Calculated properties

Within r2SCAN+rVV10, a surface F atom (bonded to Al; 0.1 Å below the adsorbate-free surface's top heavy atom; one of 5 alike) beside intact adsorbed pyridine on (0001)-oriented AlN with three-quarters of a monolayer of fluorine atoms, referenced to the topmost aluminum layer (coverage 1.00 per nm²) (remark: the slab has an unscreened polarization field; a bond of the surface opens) is found to have a fluorine–aluminum bond length of 1.66 Å.